First-principles data

- Fe2AgMg3 in #123: EAM (force field) minimum optical phonon frequency ω_min at the Γ point (imaginary modes negative) 64.97 cm⁻¹